Simulation summary

amorphous In-Zn-O with In:Zn = 1:3, Zn atom (bonded to 4 O at 1.96 to 2.03 Å), pristine, quenched model 1 by HSE06 on r2SCAN geometries (remark: such values missed their lab check; a learned potential made the glass) -> ⁶⁷Zn C_Q 37.6 MHz
non-crystalline InGaZnO4, Zn atom (bonded to 4 O at 1.87 to 2.03 Å), pristine, quenched model 8 by HSE06 on r2SCAN geometries (remark: such values missed their lab check; a learned potential made the glass) -> ⁶⁷Zn C_Q 25.9 MHz
a-In–Ga–Zn–O with cation ratio In:Ga:Zn = 2:1:3, Zn atom (bonded to 4 O; 3.49 Å from the defect) at interstitial H (charge +1; as a hydroxyl; nearest metals Zn at 2.5 Å, Zn at 2.5 Å, In at 2.7 Å, Zn at 2.7 Å and In at 3.0 Å) by DFT (r2SCAN) (remark: such values missed their lab check; a learned potential made the glass) -> ⁶⁷Zn C_Q -10.5 MHz, quadrupole asymmetry parameter η 0.87
a-In–Ga–Zn–O with cation ratio In:Ga:Zn = 3:1:2, Zn atom (bonded to 6 O at 1.98 to 2.34 Å), pristine, quenched model 5 by HSE06 on r2SCAN geometries (remark: such values missed their lab check; a learned potential made the glass) -> ⁶⁷Zn C_Q 14.8 MHz
a-In–Ga–Zn–O with cation ratio In:Ga:Zn = 4:2:3, Zn atom (neighbours O at 1.85, 1.90 and 1.95 Å; nearest metal Zn at 3.03 Å; 2.69 Å from the defect) at an O vacancy (charge +2; the missing O was bonded to 2 In, 1 Ga and 1 Zn; nearest metals Ga at 2.1 Å, In at 2.4 Å, In at 2.5 Å, Zn at 2.7 Å and In at 3.0 Å) by DFT (r2SCAN) (remark: such values missed their lab check; a learned potential made the glass) -> ⁶⁷Zn C_Q 54.3 MHz, quadrupole asymmetry parameter η 0.36
a-In–Ga–Zn–O with cation ratio In:Ga:Zn = 1:2:1, Zn atom (bonded to 4 O; to 5 O without the defect; 2.53 Å from the defect) at an O vacancy holding one H (charge -1; as H on metal; the missing O was bonded to 1 In, 1 Ga and 1 Zn; nearest metals Ga at 1.7 Å, In at 2.1 Å, Zn at 2.5 Å, Ga at 2.9 Å and Ga at 3.1 Å) by HSE06 on r2SCAN geometries (remark: such values missed their lab check; a learned potential made the glass; it may ionize in a larger cell; metals trap two of the electrons, and in HSE06 such forms are almost never as stable as charge +1) -> ⁶⁷Zn C_Q -33.5 MHz
a-In–Ga–Zn–O with cation ratio In:Ga:Zn = 5:1:3, Zn atom (bonded to 4 O; 3.85 Å from the defect) at an O vacancy (charge 0; the missing O was bonded to 3 In and 1 Ga; nearest metals In at 2.0 Å, In at 2.1 Å, In at 2.3 Å, Ga at 2.6 Å and In at 3.5 Å) by HSE06 on r2SCAN geometries (remark: such values missed their lab check; a learned potential made the glass; it may ionize in a larger cell; the sign means little, as η is near 1) -> ⁶⁷Zn C_Q 12.8 MHz
amorphous In-Ga-Zn oxide (In:Ga:Zn = 1:3:6), Zn atom (bonded to 3 O and 1 H; to 4 O without the defect; 1.84 Å from the defect) (the lower in coupling of 2 such) at an O vacancy holding one H (charge +1; as H on metal; the missing O was bonded to 1 Ga and 3 Zn; nearest metals Zn at 1.7 Å, Zn at 1.9 Å, Zn at 2.2 Å, Ga at 2.9 Å and Zn at 2.9 Å) by LAK on r2SCAN geometries (remark: such values missed their lab check; a learned potential made the glass) -> ⁶⁷Zn C_Q -21.2 MHz
a-In–Ga–Zn–O with cation ratio In:Ga:Zn = 1:3:2, Zn atom (bonded to 4 O; 3.85 Å from the defect) at an O vacancy (charge +2; the missing O was bonded to 1 In, 1 Ga and 2 Zn; nearest metals In at 2.4 Å, Zn at 2.5 Å, Zn at 2.8 Å, Ga at 3.0 Å and Ga at 3.3 Å) by DFT (r2SCAN) (remark: such values missed their lab check; a learned potential made the glass) -> ⁶⁷Zn C_Q 25.9 MHz, quadrupole asymmetry parameter η 0.34
a-In–Ga–Zn–O with cation ratio In:Ga:Zn = 1:1:2, Zn atom (bonded to 4 O at 1.91 to 2.07 Å), pristine, quenched model 2 by LAK on r2SCAN geometries (remark: such values missed their lab check; a learned potential made the glass) -> ⁶⁷Zn C_Q 21.6 MHz
amorphous Ga-Zn-O with Ga:Zn = 1:5, Zn atom (bonded to 4 O; 3.62 Å from the defect) at an O vacancy (charge 0; the missing O was bonded to 2 Ga and 1 Zn; nearest metals Ga at 1.4 Å, Ga at 1.6 Å, Zn at 1.7 Å, Zn at 3.3 Å and Zn at 3.4 Å) by LAK on r2SCAN geometries (remark: such values missed their lab check; a learned potential made the glass) -> ⁶⁷Zn C_Q 23.3 MHz
a-In–Ga–Zn–O with cation ratio In:Ga:Zn = 2:1:1, Zn atom (neighbours O at 1.96, 2.00, 2.07 and 2.16 Å; H at 1.72 Å; nearest metal Zn at 2.81 Å; 1.72 Å from the defect) at interstitial H (charge -1; as H on metal; nearest metals Zn at 1.7 Å, Zn at 1.8 Å, In at 2.1 Å, In at 3.1 Å and In at 3.3 Å) by LAK on r2SCAN geometries (remark: such values missed their lab check; a learned potential made the glass; usually not the lowest form at this charge) -> ⁶⁷Zn C_Q 17.5 MHz, quadrupole asymmetry parameter η 0.58
amorphous In-Zn oxide (In:Zn = 1:5), Zn atom (bonded to 4 O; 3.55 Å from the defect) at interstitial H (charge -1; as H on metal; nearest metals Zn at 1.7 Å, Zn at 1.7 Å, In at 2.7 Å, In at 3.0 Å and Zn at 3.0 Å) by LAK on r2SCAN geometries (remark: such values missed their lab check; a learned potential made the glass; usually not the lowest form at this charge; the sign means little, as η is near 1) -> ⁶⁷Zn C_Q -18.8 MHz
amorphous In-Zn-O with In:Zn = 1:1, Zn atom (bonded to 4 O and 1 H; to 4 O without the defect; 1.93 Å from the defect) at an O vacancy holding one H (charge +1; as H on metal; the missing O was bonded to 1 In and 3 Zn; nearest metals Zn at 1.9 Å, In at 1.9 Å, Zn at 2.1 Å, Zn at 2.6 Å and Zn at 3.3 Å) by DFT (r2SCAN) (remark: such values missed their lab check; a learned potential made the glass) -> ⁶⁷Zn C_Q 18.5 MHz, quadrupole asymmetry parameter η 0.67
amorphous In-Ga-Zn oxide (In:Ga:Zn = 2:2:1), Zn atom (neighbours O at 1.90, 2.02, 2.07 and 2.11 Å; nearest metal In at 3.07 Å; 3.83 Å from the defect) at interstitial H (charge +1; as a hydroxyl; nearest metals Ga at 2.2 Å, Ga at 2.5 Å, Ga at 2.7 Å, In at 2.8 Å and Ga at 3.3 Å) by DFT (r2SCAN) (remark: such values missed their lab check; a learned potential made the glass) -> ⁶⁷Zn C_Q 34.4 MHz, quadrupole asymmetry parameter η 0.48
a-In–Ga–Zn–O with cation ratio In:Ga:Zn = 10:1:1, Zn atom (bonded to 4 O; to 5 O without the defect; 3.95 Å from the defect) at an O vacancy (charge +2; the missing O was bonded to 2 In and 1 Ga; nearest metals In at 2.0 Å, In at 2.2 Å, Ga at 2.3 Å, In at 3.6 Å and Zn at 3.8 Å) by LAK on r2SCAN geometries (remark: such values missed their lab check; a learned potential made the glass; includes a lasting rearrangement of the glass) -> ⁶⁷Zn C_Q 30.8 MHz